Calculated properties

crystal & space group & case & method & remark & result \\
\hline
LaPdSn2 & Cmcm & - & DFT-r2SCAN & - & unit-cell parameter a 4.563 Å; b 19.21 Å; c-axis lattice parameter 4.633 Å; crystal density 7.895 g/cm³; average distance from each atom to its closest neighbor 2.843 Å \\
Ag$_{8}$In$_{2}$Sb & #12 & - & DFT-r2SCAN & - & average DOS within approximately ±0.4 eV of the Fermi level 0.274 states/eV per atom \\
Ga3AlN3P & Pm & - & DFT-r2SCAN & - & E$_{f}$ -0.65 eV atom⁻¹ \\
Ni$_{10}$SeS$_{7}$ & #1 & - & DFT-HSE06 & - & computed band gap 0.00 eV \\
Bi$_{2}$TeO$_{6}$ & #64 & (100) plane strained biaxially by -3% & DFT-r2SCAN & - & average in-plane stress (tensile positive) -7.788 GPa \\
ZrPtAl & #189 & uniaxial strain ∥ [1$\bar{1}$00]: -3%, transverse dimensions constant & DFT-HSE06 & doubtful: the average over energy may be far from the value at the Fermi level itself, and can even change the other way & average DOS within approximately ±0.2 eV of the Fermi level 0.516 states/eV per atom \\
MgPb$_{2}$SnS$_{4}$ & #12 & - & DFT-PBEsol & doubtful: the gap is so narrow that the bands may be inverted & electron band mass 0.25 m_0 \\
SiN & #58 & - & DFT-HSE06 & - & θ$_{D}$^el 836.5 K \\
Zn$_{4}$Cu$_{3}$ & #139 & uniaxial strain ε = +3% along [110] & DFT-PBEsol & doubtful & E(ε) − E(0) 5.270 meV atom⁻¹ \\
Ba$_{2}$GeSe$_{2}$S$_{2}$ & #11 & - & r²SCAN50 & - & computed E$_{g}$ (direct) 5.398 eV \\
HfZrNi$_{2}$Si$_{4}$ & #99 & under 2 GPa & DFT-r2SCAN & - & volume change -1.348 % \\
Ti3WO8 & Immm & - & PBEsol+U & - & average DOS within approximately ±0.4 eV of the Fermi level 0.334 states/eV per atom; spin polarization P close to the Fermi level 44.11 %; max. atomic spin moment m$_{s}$ 0.821 Bohr magnetons \\
PtPdAuGa & #99 & - & DFT (LDA) & - & mean atomic volume 14.7 Å^3/atom \\
C18H16N2O4 & P-1 & at 4.5 GPa & PET-OMat-S+D3(BJ) (machine-learned potential) & without LO-TO splitting & maximum zone-center phonon frequency (no LO-TO splitting) 3217 cm⁻¹ \\
Cr$_{5}$Ir & #123 & (100) plane strained biaxially by -2% & PET-OMat-S (machine-learned potential) & - & mean atomic volume 11.8 Å^3/atom \\
TiMnIrNi & #131 & keeping the TiMnIrRu lattice & DFT-r2SCAN & - & magnetic moment 1.05 μB per atom \\
Ta$_{4}$AlW$_{5}$ & #123 & (100) plane strained biaxially by -2.4% & DFT-HSE06 & - & average DOS within approximately ±0.2 eV of the Fermi level 0.537 states/eV per atom; E(ε) − E(0) 24.14 meV atom⁻¹; average in-plane stress (tensile positive) -10.34 GPa \\
Pu2Co & P-62m & +1.2% biaxial strain in the (0001) plane & DFT-r2SCAN & doubtful: it relaxed to a cell whose proportions differ from the given one's by over 8% & average DOS within approximately ±0.2 eV of the Fermi level 2.304 states/eV per atom; spin polarization P close to the Fermi level 67.30 %; max. atomic spin moment m$_{s}$ 4.965 Bohr magnetons; E(ε) − E(0) 0.969 meV atom⁻¹; average in-plane stress (tensile positive) 0.420 GPa \\
Ba$_{2}$Si$_{3}$O$_{8}$ & #4 & (001) plane strained biaxially by +1.5% & DFT-HSE06 & doubtful & harmonic average of the effective mass of holes over crystal directions 5.063 m_0 \\
MnRhIr$_{6}$ & #69 & - & MACE-MPA-0 (machine-learned potential) & - & lowest zone-center optical phonon frequency (negative if imaginary) 97.96 cm⁻¹ \\
Cd$_{3}$PdGa$_{3}$Sn$_{2}$ & #189 & - & AM05 & doubtful: it includes the strain energy of another functional's geometry & E$_{f}$ -0.10 eV atom⁻¹ \\
Ti3Sn & Pm-3m & - & DFT-r2SCAN & - & average DOS within approximately ±0.2 eV of the Fermi level 1.216 states/eV per atom \\
K$_{2}$CdGeO$_{4}$ & #82 & - & DFT (LDA) & doubtful: it includes the strain energy of another functional's geometry & E$_{f}$ -1.84 eV atom⁻¹ \\
Sc$_{2}$NiVO$_{6}$ & #146 & - & MACE-MPA-0 (machine-learned potential) & - & C44 61.60 GPa; Poisson's ratio (Voigt–Reuss–Hill average) 0.342; longitudinal sound velocity v$_{l}$ (polycrystalline) 7.667 km s⁻¹; transverse acoustic velocity v$_{T}$ in polycrystalline form 3.755 km s⁻¹; θ$_{D}$^el 563.0 K \\